PBEsol run on (110) Mn2CoSb surface (F-43m), 4.2 Å thick film finished: net magnetization = 2.13 μB/atom
PBEsol run on (11-20) CoCu2Al4 surface (R-3m), 5.5 Å thick film finished: net magnetization = 0.12 μB/atom
PBEsol run on (100) YTiGe surface (I4/mmm), 4.0 Å thick film finished: net magnetization = 0.42 μB/atom
r2SCAN run on (010) Rh2Pd13 surface (P-1), 11.6 Å thick film (remark: doubtful) finished: net magnetization = 0.57 μB/atom
vdW-DF run on Sc3Mn2CuPb3 (Amm2) finished: net magnetization = 0.73 μB/atom
PBEsol run on (110) K2NaCrH6 surface (Fm-3m), 5.7 Å thick film finished: net magnetization = 0.30 μB/atom
r2SCAN run on CuNi2GeO6 (R3) finished: net magnetization = 0.30 μB/atom
HISS run on (110) FeZn surface (P4/mmm), 10.7 Å thick film (remark: doubtful: the cells may be in different spin or electronic states, so their differences needn't come from the stated change) finished: net magnetization = 1.42 μB/atom
vdW-DF2 run on (111) VCo3 surface (Pm-3m), 10.0 Å thick film (remark: doubtful) finished: net magnetization = 0.45 μB/atom
PBEsol run on FrRbMnF6 (F-43m), (110) surface, 9.4 Å film finished: net magnetization = 0.33 μB/atom
HISS run on (010) Mn2TiSe4 surface (Cm), 5.2 Å thick film (remark: doubtful: the cells may be in different spin or electronic states, so their differences needn't come from the stated change) finished: net magnetization = 1.33 μB/atom
HISS run on MnS2O6F2 (P-3), two-dimensional crystal, 3L finished: net magnetization = 0.45 μB/atom
HSE06 run on TbSeO3Cl (Pnma) finished: net magnetization = 1.00 μB/atom
HSE06 run on (110) CoNi5 surface (P4/mmm), 6.9 Å thick film (remark: doubtful: the run may have ended in a false, metastable or unconverged electronic or spin state) finished: net magnetization = 1.03 μB/atom
r2SCAN run on ScCoNiGe2 (I-4m2) finished: net magnetization = 0.25 μB/atom
optB88-vdW run on Nb5Cr4Fe (P4/mmm) finished: net magnetization = 0.05 μB/atom